## GaN:S (P63mc, [S] = 2.7×10²¹ cm⁻³, 6.25% of N sites), periodic dopant array, charge state q = 0, cell fixed to the undoped r2SCAN lattice, local symmetry 3m
r²SCAN results
remark: not checked against measurements
avg. NN bond length at the S atom: 2.248 Å
d_min(S–NN): 2.245 Å
maximum nearest-neighbour distance of S: 2.257 Å
off-centre displacement of sulfur: 0.01 Å
average nearest-neighbor distance of the replaced atom in the undoped crystal: 1.948 Å